According to HSE06, the La_Sr defect in SrMg₅Bi₄ (P3̄m1) (1-in-4 replacement) (remark: doubtful: the k-mesh, or the interpolation on it, may be too coarse) has a computed maximum gap around the Fermi energy of 0.441 eV.

According to r²SCAN+D3(BJ)-ATM, an AgSbS(100) slab (Pnma) (thickness t = 12.3 Å) has a γ_surf of 0.4 J m-2.

According to HISS, the Mn_V defect in Ta₂VMoC₂ (P3m1) (1-in-4 replacement) (remark: doubtful: the average over energy may be far from the value at the Fermi level itself, and can even change the other way) has a DOS within ~0.4 eV of EF of 0.326 states/eV per atom.

At the HSE06 level, Pb₂CdSnSe₄ (R3̄m) shows a computed maximum gap around the Fermi energy of 0.612 eV and a computed energy separation between the highest filled and lowest empty states of 0.612 eV.

At the HSE06 level, TaNbSbO₇F (Amm2) shows an atomic volume of 12 A^3/atom.

According to r²SCAN, a FeB(001) slab (Pnma) (thickness t = 7.9 Å) (remark: doubtful: it includes the strain energy of another functional's geometry) has a γ_surf of 2.4 J m-2.

According to r²SCAN+rVV10, the neutral S_Ag defect in chalcopyrite-type AgFeS₂ (40-atom supercell, referenced to the pure elements) (remark: doubtful: it includes the strain energy of another functional's geometry) has a formation energy of 1.5 eV.

At the HSE06 level, Zn substituting for In (site 3 of 3) in In6As5Sb (P-4m2) (8.33% Zn) (remark: doubtful) shows a total spin magnetic moment of the cell of 0.000 Bohr magnetons and a maximum spin magnetic moment on a single atom of 0.000 Bohr magnetons.

According to PBEsol0, the neutral V_Cs defect in Cs₂UBr₆ (Fm3̄m) (36 atoms per supercell) has a computed energy separation between the highest filled and lowest empty states of 1.724 eV, a total spin magnetic moment of the cell of 7 Bohr magnetons and a maximum spin magnetic moment on a single atom of 1.849 Bohr magnetons.

According to r²SCAN, SrAuZn (Pnma) has a DOS within ~0.4 eV of EF of 0.551 states/eV per atom.

According to rev-vdW-DF2, ordered Hf₀.₅Zr₀.₅S₁.₅Te₀.₅ (Pm) has a ΔEf of -1.5 eV atom⁻¹.

At the r²SCAN level, Sn substituting for V in A15 V3Ir (Pm-3n) (1 in 24) shows an a of 4.781 angstrom, a ⟨d⟩ from the doped site to its 14 NNs of 2.828 angstrom and an atomic volume change ΔΩ/Ω0 of 1.546 %.

At the HSE06 level, Mn₃Al₂B₂ (Cmmm) shows a computed band gap of 0.0 eV.

According to r²SCAN, the (100) surface of TiWCu (P4/nmm) (4.7 Å film) has a workfunction of 3.8 eV.

According to optB88-vdW, Si substituting for Sn in δ-AuSn (P63/mmc) (6.25% Si) has a DOS within ~0.4 eV of EF of 0.335 states/eV per atom.

According to PBEsol, the Si_Al defect (site 2 of 5) in NbWAl₁₀ (P312) (1-in-40 replacement) has a DOS within ~0.4 eV of EF of 0.314 states/eV per atom.